- Cu₇Ni in No. 12, +1.2% (001) biaxial strain: r2SCAN meta-GGA mean density of states in a window of roughly ±0.2 eV centred on E_F 0.358 states/eV per atom
- KGaSSe, sheet: DFT (PBE) mean density of states in a window of roughly ±0.2 eV centred on E_F 1.403 states/eV per atom
- CsCl-type cobalt aluminide: WC mean density of states in a window of roughly ±0.2 eV centred on E_F 0.403 states/eV per atom
- Cu in Fm-3m: DFT (PBE) mean density of states in a window of roughly ±0.2 eV centred on E_F 0.305 states/eV per atom, average electron speed at the Fermi level 10.88 10⁵ m/s, energy relative to hcp -6.68 meV per atom